r2SCAN ΔSCF on r2SCAN+rVV10 geometries predicts that a Cl atom (bonded to Ti of the surface; one of 2 alike) of intact adsorbed GaCl3 on clean (100) surface of TiN (at a coverage of 0.86/nm²) (remark: its lab check passed, but had no case like this; partly dissociated, with a bond stretched by over 18%; at best metastable, as a reacted form is lower) has a core-level Cl 2p3/2 binding energy (from the Fermi level, calibrated to one measured line) of 198.17 eV.

PBEsol ΔSCF on r2SCAN+rVV10 geometries gives a Cl atom (bonded to Si, and to Ge of the surface) of intact adsorbed Si2Cl6 on clean (100) surface of germanium with p(2×2) ordering of buckled dimers (at a coverage of 0.78/nm²) (remark: its lab check passed, but had no case like this; at best metastable, as a reacted form is lower) a core-level Cl 2p3/2 binding energy (from the vacuum level of the adsorbate-free surface, calibrated to one measured line) of 204.32 eV.

PBEsol ΔSCF on r2SCAN+rVV10 geometries gives a Cl atom (in AlClHO; bonded to Al; accepting an H bond from O) of the adsorbed product of the step O-AlCl2* + H2O → O-AlCl(OH)* + HCl (earlier: AlCl3 monomer binds at O-H and loses Cl as HCl) on hydroxylated hexagonal La2O3(0001) with a surface OH concentration of 10.0 × 10¹⁴ cm⁻² (at a coverage of 0.83/nm²) (remark: its lab check passed, but had no case like this; one of several forms of this termination; the surface is metastable, as it has a lower form; the product may have lower forms; a little less sure, as it converged slowly) a core-level Cl 2p3/2 binding energy (from the vacuum level of the adsorbate-free surface, calibrated to one measured line) of 202.99 eV.

PBEsol ΔSCF on r2SCAN+rVV10 geometries predicts that a Cl atom (bonded to Si, and to Hf of the surface; Cl-Si 2.30 Å, Cl-surface Hf 2.69 Å) of intact adsorbed SiMeCl3 on hydroxylated m-HfO2(-111) with terminal and bridging OH coverages of 2.3 and 2.3 nm⁻² (at a coverage of 0.76/nm²) (remark: its lab check passed, but had no case like this; at best metastable, as a reacted form is lower) has a core-level Cl 2p3/2 binding energy (from the vacuum level of the adsorbate-free surface, calibrated to one measured line) of 204.03 eV.

PBEsol ΔSCF on r2SCAN+rVV10 geometries gives a Cl atom (bonded to 3 Pt of the surface) of the adsorbed product of the step WCl5 → WCl4* + Cl* on clean Pt(111) (at a coverage of 0.94/nm²) (remark: its lab check passed, but had no case like this; the program warned about the relaxation's electronic state; the product may have lower forms) a core-level Cl 2p3/2 binding energy (from the Fermi level, calibrated to one measured line) of 198.56 eV.

r2SCAN ΔSCF on HSE06 geometries gives an added Cl atom (bonded to 1 Si at 2.01 Å; 5.5 Å into the amorphous SiO2 from the interface at the Si face (0001) of 4H-SiC) at a Si dangling bond (backed by three O) with added Cl (charge 0; 5.0 Å into the amorphous SiO2 from the interface at the Si face (0001) of 4H-SiC) in a stack of SiO2 on 4H-SiC(0001) and (000-1) (remark: atoms' shifts narrowly missed their lab check; one small model of the interface) a core-level Cl 2p3/2 binding energy (from the valence band maximum of 4H-SiC, calibrated to one measured line) of 198.49 eV.

r2SCAN ΔSCF on r2SCAN+rVV10 geometries gives a Cl atom (bonded to As of the surface) of reacted Cl2 (split into Cl (on In) and Cl (on As)) on clean (110) surface of In0.5Ga0.5As (at a coverage of 0.69/nm²) (remark: its lab check passed, but had no case like this; the alloy is an ordered stand-in; other products may be lower) a core-level Cl 2p3/2 binding energy (from the vacuum level of the adsorbate-free surface, calibrated to one measured line) of 203.55 eV.

r2SCAN ΔSCF on r2SCAN+rVV10 geometries predicts that a Cl atom (in Cl4W; bonded to W, and to 2 Ru of the surface; Cl-W 2.57 Å, Cl-surface Ru 2.51 to 2.62 Å) of reacted WCl6 (split into Cl4W (on O and Ru) and 2 × Cl (on Ru)) on O(2×2)/Ru(0001) surface with hcp-site O at 1/4 ML coverage (at a coverage of 0.99/nm²) (remark: its lab check passed, but had no case like this; other products may be lower) has a core-level Cl 2p3/2 binding energy (from the Fermi level, calibrated to one measured line) of 198.92 eV.

PBEsol ΔSCF on r2SCAN+rVV10 geometries gives a Cl atom (bonded to Mo) of intact adsorbed MoCl5 on clean (001)-oriented C54 TiSi2 surface (at a coverage of 0.64/nm²) (remark: its lab check passed, but had no case like this; the thin slab distorts; the surface is metastable, as it has a lower form; at best metastable, as a reacted form is lower; a charge-transfer final state, so the main line may lie higher) a core-level Cl 2p3/2 binding energy (from the Fermi level, calibrated to one measured line) of 197.23 eV.

HSE06 ΔSCF on r2SCAN+rVV10 geometries gives a Cl atom (bonded to Al of the surface; accepting 2 H bonds from O) of reacted SiCl4 (split into Cl3Si (on O) and Cl (on Al)) on hydroxylated α-Al2O3(1-102), with 4.1 terminal OH and 4.1 bridging OH per nm² (coverage 0.82 per nm²) (remark: its lab check passed, but had no case like this; other products may be lower) a core-level Cl 2p3/2 binding energy (from the vacuum level of the adsorbate-free surface, calibrated to one measured line) of 203.90 eV.

PBEsol ΔSCF on r2SCAN+rVV10 geometries predicts that a Cl atom (bonded to Ir of the surface; one of 4 alike) of intact adsorbed SnCl4 on clean Ir(111) (at a coverage of 0.98/nm²) (remark: its lab check passed, but had no case like this; partly dissociated, with a bond stretched by over 18%; at best metastable, as a reacted form is lower) has a core-level Cl 2p3/2 binding energy (from the Fermi level, calibrated to one measured line) of 197.63 eV.

PBEsol ΔSCF on r2SCAN+rVV10 geometries gives a Cl atom (bonded to Mo) of intact adsorbed MoO2Cl2 on fluorinated wurtzite ZnO(10-10), with 11.9 F per nm² (coverage 0.75 per nm²) (remark: its lab check passed, but had no case like this; the surface is metastable, as it has a lower form; partly dissociated, with a bond stretched by over 18%; at best metastable, as a reacted form is lower; a bond of the surface opens) a core-level Cl 2p3/2 binding energy (from the vacuum level of the adsorbate-free surface, calibrated to one measured line) of 204.99 eV.

r2SCAN ΔSCF on r2SCAN+rVV10 geometries predicts that a Cl atom (in Cl4Si2; bonded to Si; one of 3 alike) of reacted Si2Cl6 (split into Cl4Si2 (on Cu and O) and 2 × Cl (on Cu)) on clean (111) surface of Cu2O (at a coverage of 0.81/nm²) (remark: its lab check passed, but had no case like this; another termination may be more stable; the surface is metastable, as it has a lower form; other products may be lower) has a core-level Cl 2p3/2 binding energy (from the vacuum level of the adsorbate-free surface, calibrated to one measured line) of 204.84 eV.

PBEsol ΔSCF on r2SCAN+rVV10 geometries predicts that a Cl atom (bonded to Si, and to Ta of the surface; Cl-Si 2.50 Å, Cl-surface Ta 2.52 Å; one of 3 alike) of intact adsorbed Si2Cl6 on bare cubic TaN(100), distorted (coverage 0.65 per nm²) (remark: its lab check passed, but had no case like this; the thin slab distorts; the surface is metastable, as it has a lower form; partly dissociated, with a bond stretched by over 18%; the slab is probably too thin, so it may be 0.4 eV off) has a core-level Cl 2p3/2 binding energy (from the Fermi level, calibrated to one measured line) of 199.05 eV.

PBEsol ΔSCF on r2SCAN geometries gives an added Cl atom (bonded to 3 Ti at 2.46 to 2.60 Å and 2 Zr at 2.49 to 2.53 Å; 1.6 Å into the orthorhombic Hf0.5Zr0.5O2 from the electrode's outer plane that the polarization points towards) at Cl on O's site (1.6 Å into the orthorhombic Hf0.5Zr0.5O2 from the electrode's outer plane that the polarization points towards) in a stack of orthorhombic Hf0.5Zr0.5O2 between TiN(111) electrodes (remark: atoms' shifts narrowly missed their lab check; one small model of the interface; includes a wider rearrangement of the stack; atoms move off their sites; the stack's own moments are left out; the oxide's binding energies are probably too high) a core-level Cl 2p3/2 binding energy (from the Fermi level, calibrated to one measured line) of 201.06 eV.

r2SCAN ΔSCF on r2SCAN+rVV10 geometries gives a Cl atom (in BCl2; bonded to B; one of 2 alike) of reacted BCl3 (split into BCl2 (on C) and Cl (on C)) on bare (100) face of diamond, reconstructed 2×1 with symmetric dimers (at a coverage of 0.99/nm²) (remark: its lab check passed, but had no case like this; other products may be lower) a core-level Cl 2p3/2 binding energy (from the vacuum level of the adsorbate-free surface, calibrated to one measured line) of 205.54 eV.